Computed values

Within WC, monoclinic Pb₃SnSeSTe₂ in Cm, monoclinic (remark: doubtful: it includes the strain energy of another functional's geometry) is found to have a relative energy vs. the Pm ordering with 40% heteroatomic pairs of -3.295 meV per atom.